First-principles data

According to HSE06 on r2SCAN geometries, the 24 Zn atoms in amorphous InGaZnO4 with a low mass density of 4.75 g cm⁻³ (defect-free, quenched sample 1) (remark: such values missed their lab check; a learned potential made the glass) has a mean size of the quadrupole coupling C_Q of ⁶⁷Zn (over all) of 30.4 MHz, a mean size of the quadrupole coupling C_Q of ⁶⁷Zn (over the 4 bonded to 3 O) of 55.8 MHz and a mean size of the quadrupole coupling C_Q of ⁶⁷Zn (over the 19 bonded to 4 O) of 25.7 MHz.